DFT results

formula  theory  interfacial energy per unit area (γ$_{int}$) [J/m2]
YH2 on ZnO(10-10)  r²SCAN  -4.31
ZnO(000$\bar{1}$) contacted by Zr$_{5}$Pb$_{3}$  r²SCAN  -3.42
ZnTe(001) contacted by V$_{2}$AlC  r²SCAN  0.69
diamond(110) contacted by RhBi  r²SCAN  3.93
GaP(001) contacted by RhGe  r²SCAN  0.92
PtSi on Si(111), with segregated F  r²SCAN  -0.13
Si(001) contacted by TiSi, with interfacial Sc  r²SCAN  1.19
Si(001) contacted by Ni$_{3}$Si, with interfacial S  r²SCAN  0.73
GaN(10$\bar{1}$0) contacted by LaZn$_{5}$  r²SCAN  0.71
AlN(000$\bar{1}$) contacted by Ta$_{2}$AlC  r²SCAN  1.17
α-Ga$_{2}$O$_{3}$(0001) contacted by LaIr$_{5}$  r²SCAN  -0.64
SiGe(110) contacted by Ir  r²SCAN  -1.11